DFT results

## ordered In0.625Al0.375P0.5Sb0.5 (R3m, No. 160)
PET-OMAD-S (machine-learned potential) results
formation enthalpy: -0.1 eV/atom